Computed values

Compound  Theory  Shortest bond from adsorbate P to surface Ni [Å]  Shortest bond from adsorbate P to surface Si [Å]  F-P bond length within the adsorbate [Å]
PF/NiSi2(111) (Si-terminated)  rev-vdW-DF2  2.35  2.38  1.63